Computed values

With r²SCAN+rVV10, we obtain for the reaction Hf(NEtMe)4 → Hf(NEtMe)3* + NEtMe* (with further changes of bonds; Hf(NEtMe)4 = tetrakis(ethylmethylamido)hafnium) on bare C54-TiSi2(001) (1.57 nm² cell) (remark: other bonds change too; the saddle may be that of another motion; the slab has a lower form) a Hf-N distance at the transition state (a bond that the reaction breaks) of 3.68 Å and a lower bound on the transition state's imaginary frequency of 189 cm-1.
Calculations on the reaction Hf(NMe2)4 → Hf(NMe2)3* + NMe2* (dissociative adsorption) on bare β-Si3N4(0001) surface (1.50 nm² slab cell) with r²SCAN+rVV10 (remark: the saddle may be that of another motion) yield a Hf-N distance at the transition state (a bond that the reaction forms) of 2.13 Å, a N-Si distance at the transition state (a bond that the reaction forms) of 1.76 Å, a Hf-N distance at the transition state (a bond that the reaction breaks) of 2.75 Å and a lower bound on the transition state's imaginary frequency of 33 cm-1.